Simulation summary

Formula, System, Method, Remark, "Effective migration barrier over 10 Å, measured from the lowest site [eV]"
interstitial Ag in amorphous ZrSiO₄, "net charge +1, mean of the cells", PBEsol on r2SCAN geometries, not checked against measurements; a learned potential made the glass, 1.33
an extra Co atom in amorphous HfAl2O5, "charge 0, mean over cells", PBEsol on r2SCAN geometries, not checked against measurements; a learned potential made the glass; charge or spin leaves the guest in some cells; an electronic state is unsure, 2.37
extra Ni atom in amorphous SiO₂ with one OH group per six Si, "net charge +1, mean of the cells", HSE06 on r2SCAN geometries, not checked against measurements; the glass is a bond-switching model, 0.98
Sc dissolved interstitially in amorphous silicon nitride SiN:H with 20% H, "net charge +1, mean of the cells", r2SCAN+rVV10 on r2SCAN geometries, not checked against measurements; the glass is a bond-switching model; a lower path may be missing; the guest binds to a flaw of the glass in some cells, 3.78
an extra Y atom in amorphous Ta2O5, "charge +3, mean over cells", r2SCAN+rVV10 on r2SCAN geometries, not checked against measurements; a learned potential made the glass, 2.80
Sr dissolved interstitially in amorphous silicon nitride SiN:H with 20% H, "net charge 0, mean of the cells", DD-PBE0 on r2SCAN geometries, not checked against measurements; the glass is a bond-switching model; a lower path may be missing; the guest binds to a flaw of the glass in some cells, 3.22
interstitial Rh in amorphous Ge₂As₃Se₅, "net charge +1, mean of the cells", PBEsol on r2SCAN geometries, "not checked against measurements; a learned potential made the glass; the guest binds to a flaw of the glass in some cells; may be too low, as a lower state was found; a lower path may be missing", 1.62
interstitial Co atom in Si-rich hydrogenated amorphous silicon nitride (a-SiN:H) containing 13 at.% H, "net charge +1, mean of the cells", PBEsol on r2SCAN geometries, not checked against measurements; the glass is a bond-switching model, 2.52
interstitial Ni in amorphous La₂O₃, "net charge +2, mean of the cells", r2SCAN+rVV10 on r2SCAN geometries, "not checked against measurements; a learned potential made the glass; may be too low, as a lower state was found", 2.80
interstitial Ge in amorphous Zr₂Al₂O₇, "net charge +2, mean of the cells", HSE06 on r2SCAN geometries, not checked against measurements; a learned potential made the glass; a lower path may be missing, 2.93
an extra Mg atom in amorphous SiOCN with 11% H, "charge 0, mean over cells", r2SCAN+rVV10 on r2SCAN geometries, not checked against measurements; the glass is a bond-switching model; a lower path may be missing, 2.23
added Sr atom in a-Si:H (H content 10 at.%), "net charge +2, mean of the cells", r2SCAN, not checked against measurements; a learned potential made the glass; a lower path may be missing; a saddle is unconfirmed, 3.26
interstitial Ir in amorphous AlN, "net charge 0, mean of the cells", r2SCAN, not checked against measurements; a learned potential made the glass; a lower path may be missing, 3.79
interstitial W in amorphous Si₂N₂O, "net charge 0, mean of the cells", DD-PBE0 on r2SCAN geometries, not checked against measurements; a learned potential made the glass; charge or spin leaves the guest in some cells; an electronic state is unsure; a lower path may be missing; the guest binds to a flaw of the glass in some cells, 4.44
an extra Ir atom in amorphous GeS2, "charge +1, mean over cells", DD-PBE0 on r2SCAN geometries, not checked against measurements; a learned potential made the glass; the guest binds to a flaw of the glass in some cells; a lower path may be missing, 3.07
isolated W atom dissolved in a-SiOₓ of composition x = 1.5, "net charge +1, mean of the cells", DD-PBE0 on r2SCAN geometries, not checked against measurements; the glass is a bond-switching model, 2.75
interstitial Mo in amorphous WO₃, "net charge +6, mean of the cells", r2SCAN, "not checked against measurements; a learned potential made the glass; a saddle is unconfirmed; a lower path may be missing; the glass settles at the lowest site, which raises the barrier", 3.21
an extra Co atom in amorphous Ge2As3Se5, "charge +1, mean over cells", r2SCAN, not checked against measurements; a learned potential made the glass; the guest binds to a flaw of the glass in some cells, 1.17
extra Co in BPSG doped at 3 B and 2 P per 14 Si, "net charge 0, mean of the cells", r2SCAN, not checked against measurements; the glass is a bond-switching model, 2.13
interstitial Rh in amorphous Nb₂O₅, "net charge 0, mean of the cells", r2SCAN+rVV10 on r2SCAN geometries, not checked against measurements; a learned potential made the glass, 1.30
an extra Ni atom in amorphous As2Se3, "charge +1, mean over cells", HSE06 on r2SCAN geometries, the same calculation in r2SCAN missed its lab check; a learned potential made the glass; an electronic state is unsure; the guest binds to a flaw of the glass in some cells; a lower path may be missing, 1.12
interstitial Zn in amorphous Na₂Si₂O₅, "net charge +2, mean of the cells", PBEsol on r2SCAN geometries, not checked against measurements; a learned potential made the glass; a lower path may be missing, 1.72
an extra Ir atom in amorphous Sc2O3, "charge +1, mean over cells", DD-PBE0 on r2SCAN geometries, not checked against measurements; a learned potential made the glass; a saddle is unconfirmed; a lower path may be missing, 3.64
interstitial Ir in amorphous Ga₂O₃, "net charge +2, mean of the cells", HSE06 on r2SCAN geometries, "not checked against measurements; a learned potential made the glass; charge or spin leaves the guest in some cells; an electronic state is unsure; a lower path may be missing; the glass settles at the lowest site, which raises the barrier", 4.18
interstitial Ga in amorphous Zn₂SiO₄, "net charge +3, mean of the cells", PBEsol on r2SCAN geometries, not checked against measurements; a learned potential made the glass; a lower path may be missing, 2.45
interstitial Rh in amorphous La₂Si₂O₇, "net charge +1, mean of the cells", r2SCAN+rVV10 on r2SCAN geometries, not checked against measurements; a learned potential made the glass, 2.45
an extra W atom in amorphous SiO2, "charge 0, mean over cells", DD-PBE0 on r2SCAN geometries, not checked against measurements; a learned potential made the glass; an electronic state is unsure; a lower path may be missing, 3.07
one Mn interstitial in carbon-doped oxide (SiCOH) with one in four bridges being CH₂, "net charge 0, mean of the cells", r2SCAN+rVV10 on r2SCAN geometries, not checked against measurements; the glass is a bond-switching model; a lower path may be missing, 2.27
interstitial In in amorphous Ta₃N₅, "net charge +3, mean of the cells", HSE06 on r2SCAN geometries, not checked against measurements; a learned potential made the glass; a lower path may be missing, 3.91
interstitial Y in amorphous La₂O₃, "net charge +3, mean of the cells", PBEsol on r2SCAN geometries, "not checked against measurements; a learned potential made the glass; a saddle is unconfirmed; the glass settles at the lowest site, which raises the barrier; a lower path may be missing", 5.34
interstitial Rh in amorphous TeO₂, "net charge 0, mean of the cells", r2SCAN, not checked against measurements; a learned potential made the glass; a lower path may be missing, 2.09
an extra Mn atom in amorphous HfO2, "charge +2, mean over cells", DD-PBE0 on r2SCAN geometries, not checked against measurements; a learned potential made the glass, 3.10